According to ωB97M-V/SMD//B3LYP-D4 with no outer waters, the aqueous conversion of [Ni(C3H3O4)(H2O)4]⁺ (octahedral, triplet, ligand bound by 2 carboxyl O, protonated at carboxyl O) to [Ni(C3H3O4)(H2O)5]⁺ (octahedral, triplet, ligand bound by 1 carboxyl O, protonated at carboxyl O) (balanced by liquid water; ligand, in any protonation state: malonate) (remark: not checked against measurements) has a standard Gibbs energy change at 25 °C of 1.2 kJ/mol.

At the optB88-vdW on rev-vdW-DF2 geometries level, an ordered monolayer of the phosphonic acid C10H6F17O3P (R-PO(OH)2 → RPO3* + H2, R = 1H,1H,2H,2H-perfluorodecyl) on pristine (0001) facet of Ru (molecules packed at 3.17 per nm², 2 to a cell) (remark: not checked against measurements; noisy by about 0.05 eV) shows a WF of the uncoated surface of 5.32 eV.

At the ωB97X-D3(BJ) level, gaseous SnEt2Cl2⁺ (doublet, cation of: dichlorodiethyltin) shows a vibrational zero-point energy of 3.566 eV.

At the r2SCAN meta-GGA level, an O atom (bonded to 1 In, 1 Ga and 2 Zn; 2.36 Å from the defect) at interstitial H (charge +1; as a hydroxyl; nearest metals Ga at 2.4 Å, Zn at 2.5 Å, Zn at 2.6 Å, In at 2.9 Å and Zn at 2.9 Å) in amorphous InGaZnO4 (cooled at 270 K/ps) (remark: such values missed their lab check; a learned potential made the glass; includes a lasting rearrangement of the glass) shows a ¹⁷O quadrupole coupling constant (C_Q) of 3.55 MHz and a ηQ of 0.47.

According to LC-ωPBE-D3(BJ)/SMD//B3LYP-D4, Nb–N bond scission in NbO(OH)2-NHNbO(OH)2 (oxidized Nb nitride surface cluster) by aqueous HF in the presence of H3O⁺ (microsolvated by 3 additional H2O, c(preassociated etchant) = 1 mol/L, entering ligand first adds to the metal center) (remark: this method missed its lab check; the change with temperature is unreliable; the metal has fewer neighbors than in many solids, so may react far more easily than its film; the metal may hold too few waters; ωB97M-V's barriers on metals are below measured ones; forms with a further bridge, which can be much lower, were left out) has a log10 of the pseudo-first-order Eyring rate constant per bond in s⁻¹ at 80 °C and 1 mol/L preassociated etchant of 6.2.

According to HSE06 ΔSCF on r2SCAN+rVV10 geometries, a surface Ti atom (bonded to 6 O; 1.4 Å below the adsorbate-free surface's top heavy atom) beside the adsorbed product of the step O-Ti(OiPr)3* + H2O → O-Ti(OH)(OiPr)2* + iPrOH (earlier: Ti(OiPr)4 binds at O-H and loses OiPr as iPrOH) on hydroxylated anatase TiO2(001) surface (4.7 terminal OH/nm²) (adsorbed at an areal density of 0.78/nm²) (remark: its lab check passed, but had no case like this; the real surface's full reconstruction is left out; the product may have lower forms; less sure for a transition metal in a compound) has a XPS chemical shift of Ti 2p3/2 from the substrate component of -0.41 eV.

At the rev-vdW-DF2 level, Pt(MeCp) adsorbed on Si-terminated PtSi(011) (axes b < a < c) shows a net charge of the adsorbed species by Bader analysis of -0.97 e, an adsorbate-induced work function change, one adsorbate per 1.58 nm² of -0.55 eV and a maximum harmonic vibrational wavenumber of the adsorbate of 3113 cm⁻¹.

According to r2SCAN+rVV10, an unsupported 8-cation-layer Hf0.5Zr0.5O2 (011) slab cleaved from the monoclinic P21/c phase (Hf planes alternating with Zr planes, H2O coverage: 2 per 38 Å² cell on each face) (remark: not checked against measurements; sensitive to the arrangement of H) has an avg. cation Bader charge, cation layer no. 7 from higher-vacuum-level surface of 2.67 e and an avg. cation Bader charge, cation layer no. 8 from higher-vacuum-level surface of 2.67 e.

According to PBE0-D3(BJ)//ωB97X-D3(BJ), the gas-phase dissociative electron attachment e⁻ + AlMe2(NEt2) → AlMe(NEt2)⁻ + CH3 (remark: not checked against measurements) has a thermodynamic threshold energy at 0 K of 2.50 eV.

According to PBE0-D3(BJ), the gas-phase reaction ZnCl(OEt) → ZnCl + OEt (remark: not checked against measurements) has a DH_298 (bond dissociation enthalpy) of 321.0 kJ/mol and a ΔrS(298 K, 1 bar) of 161 J/(mol K).

At the r2SCAN-D4//ωB97X-D3(BJ) level, gaseous ReI (name: rhenium monoiodide) (remark: a ground state's spin is unsure) shows an electronic energy difference E(quintet) − E(septet) of 0.49 eV.

At the r2SCAN+rVV10 level, the reaction [CHO2]* + Hf(NMe2)4 → NMe2* + [CHO2]Hf(NMe2)3 (Hf(NMe2)4 = tetrakis(dimethylamido)hafnium) at a full inhibitor layer of HCOOH (bound by HCOOH + OH* → CHO2* + H2O; 4.1 per nm²), less one molecule per cell, on amorphous SiO2 film surface with an areal OH density of 4.1/nm² (1.45 nm² of surface per supercell) (remark: one patch of a glass that a learned potential made; the slab has a lower form) shows a r‡(Hf–O) for the reacting atoms of 2.66 Å, a r‡(N–Si) for the reacting atoms of 2.72 Å, a r‡(Hf–N) for the reacting atoms of 2.23 Å and a r‡(O–Si) for the reacting atoms of 1.67 Å.

According to r2SCAN with spin–orbit coupling + Boltzmann transport with a constant mean free path, La3Se4 (space group I-43d) (r2SCAN structure) (remark: the same calculation in r2SCAN missed its lab check; without dispersion, so weakly bound layers or chains may lie too far apart) has an apparent carrier conc. n_Hall at 295 K (from magnitude of avg. RH) of 0.634 ×10²² cm⁻³ and a μH/λ at 295 K (mean free path λ in nm) of 3.76 cm2/V·s.

According to r2SCAN+rVV10//rev-vdW-DF2, SiCl4 on the Si-terminated (111) surface of C54-phase TiSi2 (remark: the same calculation in rev-vdW-DF2 missed its lab check on binding energies) has a Gibbs adsorption energy within the harmonic approximation at 200 °C and 10 Pa of 0.79 eV, a Gibbs adsorption energy within the harmonic approximation at 300 °C and 10 Pa of 1.02 eV and a Gibbs adsorption energy within the harmonic approximation at 400 °C and 10 Pa of 1.24 eV.

At the rev-vdW-DF2 level, substitutional Br on one Al site 5.8 Å below the Al-terminated RuAl(100) surface shows a z(Br) − z(top atoms of clean surface) of -5.76 Å, a Br offset from the lattice site of 0.04 Å, a closest bromine–ruthenium contact distance of 2.56 Å, a closest bromine–aluminum contact distance of 3.02 Å, a QTAIM charge of Br of -0.22 e and a largest shift in a host atom's position of 0.12 Å.

According to ωB97X-D3(BJ), gaseous InMe3(OMe2)⁺ (doublet, cation of: (dimethyl ether)trimethylindium) has a Hirshfeld atomic charge of In of 0.66 e, a least positive Hirshfeld charge on one methyl ligand of -0.07 e, a highest Hirshfeld charge on any one methyl ligand of 0.19 e, a Hirshfeld charge on the dimethyl ether ligand of 0.29 e, a Hirshfeld spin on In of 0.12 and a minimum Hirshfeld spin population of an individual coordinated methyl group of 0.04.

According to r2SCAN meta-GGA, carbon at the [1-10] tilt Σ3 (111) symmetric coincidence-site-lattice grain boundary in BCC W (areal solute density 1/0.70 nm⁻²) (remark: only its sign was checked against measurements) has a ΔW_sep per solute atom (Rice-Wang), solute at the most stable site of either fracture surface, negative for embrittlement of 1.10 eV and a ΔW_sep per unit area with the solute on its preferred fracture surface, at the most stable site of 0.25 J/m².

According to PBE0-D3(BJ)//ωB97X-D3(BJ), the polar dissociation of an isolated AlHFCl molecule to AlHCl⁺ and F⁻ by electron impact (remark: not checked against measurements) has a thermodynamic threshold energy at 0 K of 10.77 eV.

According to B3LYP-D4/C-PCM, the third transition state in the aqueous cleavage of the Si-O bond of SiF3-OSi(OH)2F (a cluster model of SiO2) by water (helped by H3PO4) (3 further explicit waters, etchant at 1 mol/L, associative path; at this point: Si-O breaks and H transfer) has a r(Si–O_leaving) of 2.148 Å and an imag. freq. (abs. value) of 116 cm⁻¹.

At the LAK on r2SCAN geometries level, an O atom (bonded to 2 In and 2 Zn; 3.54 Å from the defect) at an O vacancy (charge 0; the missing O was bonded to 2 In and 2 Zn; nearest metals In at 1.8 Å, In at 2.2 Å, Zn at 2.4 Å, Zn at 3.0 Å and Zn at 3.4 Å) in amorphous In-Ga-Zn oxide (In:Ga:Zn = 1:1:4) (remark: such values missed their lab check; a learned potential made the glass; it may ionize in a larger cell) shows a ¹⁷O quadrupole coupling constant (C_Q) of 2.18 MHz.

According to r2SCAN+rVV10, the reaction O-H* + AlEt3 → O-AlEt2* + C2H6 (first ligand exchange) on amorphous HfO2 with 6.7 OH per nm² (1.19 nm² cell) (remark: one patch of a glass that a learned potential made) has a bond distance of the new Al-O bond in the product state of 1.82 Å.

According to LAK on r2SCAN geometries, a Ga atom (bonded to 4 O; 3.93 Å from the defect) at an O vacancy holding one H (charge -1; as H on metal; the missing O was bonded to 2 In and 2 Zn; nearest metals Zn at 2.0 Å, In at 2.1 Å, In at 2.3 Å, Zn at 2.4 Å and Ga at 2.7 Å) in amorphous multicomponent oxide with In, Ga and Zn cations in a mole ratio of 2:1:2 (remark: such values missed their lab check; a learned potential made the glass; it may ionize in a larger cell; metals trap two of the electrons, and in HSE06 such forms are almost never as stable as charge +1; the sign means little, as η is near 1) has a C_Q(⁷¹Ga) of 9.4 MHz.

At the rev-vdW-DF2 level, NiAl(110), Al/Ni-terminated: CO* → C* + O* shows a C–O distance in the transition state, breaking bond of 1.81 Å, an abs(ν_imag) at the TS, rigid slab of 441 cm⁻¹, a Q_ads^TS (Bader, net) of -2.38 e and a ΔE_ZPE‡ for the forward reaction of -0.06 eV.

At the rev-vdW-DF2 level, a 4-atom iron nucleus on the graphene surface (most stable configuration found, no reaction with the surface) (remark: the same calculation in r2SCAN+rVV10 missed its lab check; a cluster changed between flat and heaped in this method) shows an Eb = [n E_adatom/slab − E_cluster/slab − (n − 1) E_slab]/n of 1.65 eV, a dissociation energy for loss of one atom as an isolated adatom of 2.49 eV, an energy per atom relative to the bulk metal of 2.52 eV, an Eb/n relative to isolated gas-phase atoms (positive = bound) of 2.51 eV and a fragmentation energy into adsorbed clusters of 2 and 2 atoms of 3.15 eV.